{"formula": "Ca2Pt7Si12", "sg": "P-3", "xc": "r²SCAN", "PDOS(EF) of calcium 3d orbitals per eV per atom of Ca": 0.17, "PDOS(EF) of platinum 5d orbitals per eV per atom of Pt": 0.15, "PDOS(EF) of silicon 3p orbitals per eV per atom of Si": 0.24}
{"formula": "MgPd₂Zn", "sg": "No. 123", "xc": "r²SCAN", "PDOS(EF) of palladium 4d orbitals per eV per atom of Pd": 0.091, "PDOS(EF) of zinc 3d orbitals per eV per atom of Zn": 0.008}
{"formula": "Ni₂IrGa", "sg": "No. 123", "xc": "r²SCAN", "PDOS(EF) of nickel 3d orbitals per eV per atom of Ni": 0.71, "PDOS(EF) of iridium 5d orbitals per eV per atom of Ir": 0.83, "PDOS(EF) of gallium 4s orbitals per eV per atom of Ga": 0.12, "PDOS(EF) of gallium 4p orbitals per eV per atom of Ga": 0.13}
{"formula": "V₅MoAl₂", "sg": "No. 139", "xc": "r²SCAN", "PDOS(EF) of vanadium 3d orbitals per eV per atom of V": 0.70, "PDOS(EF) of molybdenum 4d orbitals per eV per atom of Mo": 0.19, "PDOS(EF) of aluminum 3p orbitals per eV per atom of Al": 0.067}
{"formula": "Ca₂Pt₂P", "sg": "No. 15", "xc": "r²SCAN", "PDOS(EF) of calcium 3d orbitals per eV per atom of Ca": 0.27, "PDOS(EF) of platinum 5d orbitals per eV per atom of Pt": 0.30, "PDOS(EF) of phosphorus 3p orbitals per eV per atom of P": 0.50}
{"formula": "Pd12AgBi3", "sg": "P4/mmm", "xc": "r²SCAN", "PDOS(EF) of palladium 4d orbitals per eV per atom of Pd": 0.27, "PDOS(EF) of silver 4d orbitals per eV per atom of Ag": 0.079, "PDOS(EF) of bismuth 6s orbitals per eV per atom of Bi": 0.032, "PDOS(EF) of bismuth 6p orbitals per eV per atom of Bi": 0.28}
{"formula": "LaCoGa", "sg": "No. 14", "xc": "r²SCAN", "PDOS(EF) of lanthanum 5d orbitals per eV per atom of La": 0.41, "PDOS(EF) of lanthanum 4f orbitals per eV per atom of La": 0.084, "PDOS(EF) of cobalt 3d orbitals per eV per atom of Co": 0.67, "PDOS(EF) of gallium 4s orbitals per eV per atom of Ga": 0.030, "PDOS(EF) of gallium 4p orbitals per eV per atom of Ga": 0.55}
{"formula": "La3Mg7Ir4", "sg": "C2/m", "xc": "r²SCAN", "PDOS(EF) of lanthanum 5d orbitals per eV per atom of La": 0.60, "PDOS(EF) of lanthanum 4f orbitals per eV per atom of La": 0.070, "PDOS(EF) of iridium 5d orbitals per eV per atom of Ir": 0.27}
{"formula": "Ba₇Ge₃N₂", "sg": "No. 65", "xc": "r²SCAN", "PDOS(EF) of barium 5d orbitals per eV per atom of Ba": 0.085, "PDOS(EF) of germanium 4s orbitals per eV per atom of Ge": 0.023, "PDOS(EF) of germanium 4p orbitals per eV per atom of Ge": 0.33, "PDOS(EF) of nitrogen 2p orbitals per eV per atom of N": 0.035}
{"formula": "InGa2", "sg": "Imma", "xc": "r²SCAN", "PDOS(EF) of indium 5s orbitals per eV per atom of In": 0.13, "PDOS(EF) of indium 5p orbitals per eV per atom of In": 0.26, "PDOS(EF) of gallium 4s orbitals per eV per atom of Ga": 0.069, "PDOS(EF) of gallium 4p orbitals per eV per atom of Ga": 0.33}
{"formula": "LaRh₂PtB", "sg": "No. 123", "xc": "r²SCAN", "PDOS(EF) of lanthanum 5d orbitals per eV per atom of La": 0.031, "PDOS(EF) of lanthanum 4f orbitals per eV per atom of La": 0.010, "PDOS(EF) of rhodium 4d orbitals per eV per atom of Rh": 0.15, "PDOS(EF) of platinum 5d orbitals per eV per atom of Pt": 0.062, "PDOS(EF) of boron 2p orbitals per eV per atom of B": 0.12}
{"formula": "Fe₄IrGa", "sg": "No. 123", "xc": "r²SCAN", "PDOS(EF) of iron 3d orbitals per eV per atom of Fe": 0.47, "PDOS(EF) of iridium 5d orbitals per eV per atom of Ir": 0.39, "PDOS(EF) of gallium 4s orbitals per eV per atom of Ga": 0.037, "PDOS(EF) of gallium 4p orbitals per eV per atom of Ga": 0.18}